Calculated properties

Formula  Symmetry  Case  Functional  Remark  Result
tetragonal Co2PtNiAl2  P4mm, #99  -  MACE-MPA-0 (machine-learned potential)  without LO-TO splitting  ω_max(Γ) 309 cm^-1
rhombohedral Ca4Ag2AuBi  R-3m, #166  -  SOGGA  doubtful: the cell and its end members may not have kept one structure  alloy formation enthalpy from the R-3m parent compounds Ca4Ag3Bi and Ca4Au3Bi -6.327 meV atom⁻¹
monoclinic Bi2Sb4SeTe8  Cm, #8  sheet, 1L  HSEsol  doubtful  EA 4.26 eV
trigonal Zr2S  P-3m1, #164  -  N12  -  DOS within ~0.4 eV of EF 0.549 states/eV per atom